Computed values

| formula | space group | functional | result |
|---|---|---|---|
| monoclinic Nb2CoIrGe2 | Pm | r²SCAN shifted to the HSE06 gap | zero-frequency electronic refractive index 4.24; optical dielectric constant 18.0; 589 nm refractive index 5.46; long-wavelength Δn 0.033; birefringence at a wavelength of 589 nm 0.079; threshold energy for direct absorption of 1 per micrometer 1.93 eV |
| monoclinic C5H5NO3SZn | P21/c | r²SCAN+rVV10 shifted to the HSE06 gap | zero-frequency electronic refractive index 1.74; optical dielectric constant 3.04; 589 nm refractive index 1.78; long-wavelength Δn 0.166; birefringence at a wavelength of 589 nm 0.181; Abbe value 32 |
| triclinic CrP4O12 | P-1 | r²SCAN+U shifted to the HSE06 gap | zero-frequency electronic refractive index 1.81; optical dielectric constant 3.28; long-wavelength Δn 0.454; birefringence at a wavelength of 589 nm 0.316; threshold energy for direct absorption of 1 per micrometer 1.48 eV; computed absorption edge offset above Eg 0.07 eV |
| tetragonal Rb2TlNpF8 | I-4m2 | r²SCAN shifted to the HSE06 gap | zero-frequency electronic refractive index 1.65; optical dielectric constant 2.71; 589 nm refractive index 1.72; long-wavelength Δn 0.028; birefringence at a wavelength of 589 nm 0.051; threshold energy for direct absorption of 1 per micrometer 2.36 eV |
| monoclinic Sc2V2O7 | C2/m | r²SCAN+U shifted to the HSE06 gap | zero-frequency electronic refractive index 2.59; optical dielectric constant 6.73; long-wavelength Δn 1.265; birefringence at a wavelength of 589 nm 2.044; threshold energy for direct absorption of 1 per micrometer 1.53 eV; computed absorption edge offset above Eg 0.25 eV |
| tetragonal CuZn2AlS4 | I-42m | r²SCAN shifted to the HSE06 gap | zero-frequency electronic refractive index 2.31; optical dielectric constant 5.35; 589 nm refractive index 2.41; long-wavelength Δn 0.007; birefringence at a wavelength of 589 nm 0.007; Abbe value 18 |
| rhombohedral Rb4SeS | R-3m | r²SCAN+rVV10 shifted to the HSE06 gap | zero-frequency electronic refractive index 1.80; optical dielectric constant 3.24; 589 nm refractive index 1.89; long-wavelength Δn 0.001; birefringence at a wavelength of 589 nm 0.001; Abbe value 11 |
| tetragonal Ba3Fe2O6 | I4/mmm | r²SCAN+U shifted to the HSE06 gap | zero-frequency electronic refractive index 2.08; optical dielectric constant 4.31; 589 nm refractive index 2.15; long-wavelength Δn 0.044; birefringence at a wavelength of 589 nm 0.064; Abbe value 18 |
| rhombohedral Cs3Tl2Cl9 | R-3c | r²SCAN+rVV10 shifted to the HSE06 gap | zero-frequency electronic refractive index 1.85; optical dielectric constant 3.42; 589 nm refractive index 1.91; long-wavelength Δn 0.043; birefringence at a wavelength of 589 nm 0.057; Abbe value 18 |
| FrCmO2 | P63/mmc | r²SCAN shifted to the HSE06 gap | zero-frequency electronic refractive index 2.06; optical dielectric constant 4.26; 589 nm refractive index 2.12; long-wavelength Δn 0.087; birefringence at a wavelength of 589 nm 0.093; Abbe value 24 |
| rhombohedral Cs2Pb(CO3)2 | R-3m | r²SCAN shifted to the HSE06 gap + SOC | zero-frequency electronic refractive index 1.75; optical dielectric constant 3.06; 589 nm refractive index 1.78; long-wavelength Δn 0.158; birefringence at a wavelength of 589 nm 0.173; Abbe value 35 |
| cubic Na2PbF4 | Fd-3m | r²SCAN shifted to the HSE06 gap + SOC | zero-frequency electronic refractive index 1.60; optical dielectric constant 2.55; 589 nm refractive index 1.63; Abbe value 25; threshold energy for direct absorption of 1 per micrometer 5.09 eV; computed absorption edge offset above Eg 0.04 eV |